First-principles data

- ScZr2N2 in Immm, No. 71: r²SCAN electronic DOS in a window of about ±0.2 eV centered on the Fermi energy 0.532 states/eV per atom, Drude plasma energy ħω_p averaged over directions 4.301 eV, direction-averaged ρλ 12.43 10⁻¹⁶ Ω m²
- TiRhCu2 in I4/mmm, No. 139: HISS+SOC electronic DOS in a window of about ±0.2 eV centered on the Fermi energy 0.294 states/eV per atom, mean Fermi velocity ⟨vF⟩ 5.335 10⁵ m/s
- Tl2PBi in I-42d, No. 122, using the In2PBi cell parameters: PBEsol electronic DOS in a window of about ±0.2 eV centered on the Fermi energy 0.106 states/eV per atom
- CoAl3 in P4/mmm, No. 123: WC electronic DOS in a window of about ±0.2 eV centered on the Fermi energy 0.457 states/eV per atom, mean Fermi velocity ⟨vF⟩ 5.784 10⁵ m/s
- Ca2PdIn in P4/mmm: rev-vdW-DF2 electronic DOS in a window of about ±0.2 eV centered on the Fermi energy 0.487 states/eV per atom, mean Fermi velocity ⟨vF⟩ 6.592 10⁵ m/s
- SnCGe2 in P-4m2, on the lattice of SnSiGe2: LDA electronic DOS in a window of about ±0.2 eV centered on the Fermi energy 0.475 states/eV per atom
- Sc2BiSe in R-3m, No. 166, using the In2BiSe cell parameters: r²SCAN electronic DOS in a window of about ±0.2 eV centered on the Fermi energy 0.656 states/eV per atom, mean Fermi velocity ⟨vF⟩ 3.563 10⁵ m/s
- Pd2CuSn4 in R-3m, No. 166, pressure: 1 GPa: HISS electronic DOS in a window of about ±0.2 eV centered on the Fermi energy 0.269 states/eV per atom
- ZnGePAs in R3m, No. 160, pressure: 4 GPa: r²SCAN electronic DOS in a window of about ±0.2 eV centered on the Fermi energy 0.040 states/eV per atom
- CaIn3 in Fm-3m, No. 225: LDA (remark: doubtful) electronic DOS in a window of about ±0.2 eV centered on the Fermi energy 0.522 states/eV per atom, mean Fermi velocity ⟨vF⟩ 9.304 10⁵ m/s
- hexagonal zirconium(II) oxide in P-62m, No. 189, uniaxially strained by +1.6% along [1-100], zero transverse strain: HSE06 electronic DOS in a window of about ±0.2 eV centered on the Fermi energy 0.020 states/eV per atom, energy relative to the unstrained structure 3.780 meV/atom, uniaxial stress σ (positive in tension) 5.893 GPa
- Sc3Pd2Ni in P4/mmm, No. 123, uniaxially strained by -3% along [110], zero transverse strain: r²SCAN electronic DOS in a window of about ±0.2 eV centered on the Fermi energy 0.569 states/eV per atom, uniaxial stress σ (positive in tension) -5.644 GPa